Calculated properties

At the r2SCAN level, the (10-10) facet of Ti4Al2CN [P-3m1, No. 164] (terminated by Al (out of Ti2Al), with 2 Ti (out of Ti2Al) and CN beneath) shows a γ_surf of 1.95 J m⁻².
According to r2SCAN, the (100) facet of BaTi6O13 [P-1, No. 2] (O-terminated, with O and TiO beneath) has a γ_surf of 0.78 J m⁻².
According to r2SCAN, the (301) facet of LiRuO2 [Pnnm, No. 58] (LiRuO2-terminated, with LiRuO2 beneath) has a γ_surf of 1.76 J m⁻².
At the r2SCAN level, the (001) facet of LaP5 [P21/m, No. 11] (La-terminated, with 2 P beneath) shows a γ_surf of 0.58 J m⁻².
According to r2SCAN, the (10-10) facet of La3AgSiS7 [P63, No. 173] (S-terminated, with S and La beneath) has a γ_surf of 0.63 J m⁻².
At the r2SCAN level, the (100) surface of rock-salt ScN [Fm-3m] (ending in ScN over ScN) shows a γ_surf of 1.36 J m⁻².
According to r2SCAN, the (110) surface of B20 PtAl [P213] (ending in Al over PtAl) has a γ_surf of 1.90 J m⁻².
According to r2SCAN, the (100) facet of MoSb2O6 [P-1, No. 2] (Sb-terminated, with O and O beneath) has a γ_surf of 0.37 J m⁻².